compound & space group & system & theory & remark & result \\
\hline
hydroxylated α-cristobalite SiO$_{2}$(101) with 4.9 single silanols per nm² & - & reaction O-H* + V(NEtMe)4 → O-V(NEtMe)3* + HNEtMe (first ligand exchange), 1.63 nm² cell & ωB97M-V//r2SCAN+rVV10 & not checked against measurements; other bonds change too & reaction energy from separated reactants to separated products -1.30 eV; reaction energy from separated reactants to adsorbed products, before desorption -2.03 eV; product desorption energy 0.74 eV \\
cubic Y$_{2}$O$_{3}$ & Ia$\bar{3}$ & nearest-neighbor $\mathrm{Hf_{Y}}$–$\mathrm{Al_{Y}}$ pair, charge -1, on the Y site with 6 O at 2.25 to 2.33 Å and the Y site with 6 O at 2.28 Å & DFT-r2SCAN & such values missed their lab check & initial-state O 1s core-level binding energy shift relative to the pristine crystal for an atom 1.9 Å from the defect center -0.58 eV; initial-state O 1s core-level binding energy shift relative to the pristine crystal for an atom 2.0 Å from the defect center -0.31 eV; initial-state O 1s core-level binding energy shift relative to the pristine crystal for an atom 2.3 Å from the defect center 0.18 eV; initial-state O 1s core-level binding energy shift relative to the pristine crystal for an atom 2.9 Å from the defect center -0.65 eV; initial-state O 1s core-level binding energy shift relative to the pristine crystal for an atom 3.2 Å from the defect center -0.01 eV; initial-state O 1s core-level binding-energy shift relative to the perfect crystal (single atom 3.3 Å from the defect center, lower value of the 2 inequivalent sites at that distance) -0.97 eV \\
hydrogen-passivated Si$_{0.5}$Ge$_{0.5}$(100)-2×1 surface with a single H bonded to every dimer atom & - & etch step (*Ge)2(*SiH)Ge• + Cl2(g) → (*Ge)2(*SiH)GeCl + Cl(g) (the dangling bond taking Cl from Cl2), 1.22 nm² cell & r2SCAN+rVV10 & not checked against measurements; one random arrangement of the alloy; other bonds change too; without the halogen atom's spin-orbit coupling & reaction energy from separated reactants to separated products -1.23 eV; reaction energy from separated reactants to adsorbed products -2.89 eV \\
F-43m ZnSe containing 6.9×10²⁰ cm⁻³ of Al_Zn defects (3.12% of Zn sites) & - & periodic array of neutral dopants, at the undoped r2SCAN lattice, no spin-orbit coupling & TASK on r2SCAN geometries & the same calculation in HSE06 missed its lab check; the sampled k-points may miss some valleys & Fermi level relative to the valence band maximum 3.831 eV; optical band gap widening 1.139 eV; electron effective mass from the plasma frequency 0.414 mₑ; ω$_{p}$ (unscreened) 1.51 eV \\
amorphous gallium-zinc oxide (1:1 Ga:Zn) & - & Ga atom (bonded to 4 O at 1.81 to 1.87 Å), defect-free, quenched sample 3 & LAK on r2SCAN geometries & such values missed their lab check; a learned potential made the glass & ⁷¹Ga C_Q 14.3 MHz \\
a free-standing (210) film of 4 cation layers cut from brookite (Pbca) TiO2 & - & indexed on a 9.2 × 5.4 × 5.1 Å cell, with 7 H2O taken up on each face per 73 Å² cell & r2SCAN+rVV10 & not checked against measurements; some molecules are loosely bound and turn easily; sensitive to the arrangement of H; the k-mesh can miss a band edge & average bulk-based EA of the two surfaces 4.03 eV \\
MoH2Cp2 adsorbed on Mo(321) precovered with 6.6 CO per nm² & - & 1.67 nm² cell & rev-vdW-DF2 & an adsorbate's ring lies on the surface, and has nearly left its metal & shortest bond from adsorbate Mo to surface Mo 2.76 angstrom; minimum adsorbate–surface C–Mo distance 2.17 angstrom; minimum adsorbate–surface H–Mo distance 1.96 angstrom; maximum C-C bond length within the adsorbate 1.51 angstrom; longest intra-adsorbate Mo-C bond length 2.39 angstrom; longest intra-adsorbate Mo-H bond length 2.03 angstrom \\
reaction Ti(C6H6)2* → Ti(cyclo[CCHCHCHCHCH])(C6H6)* + H* on Si/Ti-terminated Ti5Si3(0001) & - & - & harmonic transition-state theory on r2SCAN+rVV10//rev-vdW-DF2 & the same calculation in rev-vdW-DF2 missed its lab check on barriers; run without spin, with rev-vdW-DF2's change with spin added; the program warned about an electronic state & log10 of the forward rate constant in s⁻¹ at 200 °C 13.0; log10 of the forward rate constant in s⁻¹ at 300 °C 13.0; log10 of the forward rate constant in s⁻¹ at 400 °C 13.0; log10 of the site-normalized backward rate constant in s⁻¹ at unit coverages, 300 °C -12.4; log10 of the reaction probability per incident gas molecule at 300 °C 0.0 \\
clean Ge(001)-(2×1) surface & - & neutral Bi atom on Ge's site, 1.28 nm² cell & RPBE//r2SCAN+rVV10 & r2SCAN+rVV10 missed its lab check; includes a rearrangement of the surface & segregation energy to the first (top) atomic layer from the 9th (negative = energetically favored) -1.80 eV \\
clean CoSi$_{2}$(111) surface with Si–Co–Si trilayer termination & - & surface Co atom (bonded to 7 Si, and to Hf of the adsorbate; 0.5 Å below the adsorbate-free surface's top heavy atom) beside intact adsorbed HfI4, coverage 0.91 per nm² & RPBE ΔSCF on r2SCAN+rVV10 geometries & its lab check passed, but had no case like this; its calibration, in a metal, may not carry over; at best metastable, as a reacted form is lower & E$_{B}$(Co 2p3/2) (E$_{F}$ = 0, calibrated to one experimental line) 778.77 eV \\
bare (100) facet of NiO & - & etch step SOCl2(g) → Cl (on 1 Ni) + SOCl (on 2 Ni and 1 O), with the surface's Ni-O parted (SOCl2 breaking its S-Cl bond), 1.38 nm² cell & HSE06-D3(BJ)//r2SCAN+rVV10 & not checked against measurements; no Hubbard U; the path starts from an adduct; the saddle covers only a later part of the step; the saddle may be that of another motion & activation energy referenced to the starting configuration of the path 0.76 eV; apparent activation barrier relative to the separated reactants -1.26 eV \\
In2O3 (Ia-3) with P on 3.12% of the In sites (9.5×10²⁰ cm⁻³) & - & periodic array of neutral dopants, site beside 6 O, at the undoped r2SCAN lattice, site symmetry 2, no spin-orbit coupling & LAK on r2SCAN geometries & not checked against measurements & Fermi energy above the conduction band edge for jellium doping of the pure host to the same electron density 1.660 eV \\